one Au atom on free-standing monolayer 1H-WSe2 with a vacancy of one W and all its six Se neighbours was studied in r²SCAN+rVV10 (remark: not checked against measurements; the empty opening is metastable; the atom falls into the opening, which then holds it; leaving the opening costs more), where its barrier to pass through the sheet from where it lands equals 0.00 eV.
Within RPBE on r²SCAN+rVV10 geometries, a single Pt atom on freestanding graphene with a double vacancy (remark: not checked against measurements; leaving the opening costs more) is found to have a barrier to pass through the sheet from where it lands of 0.22 eV.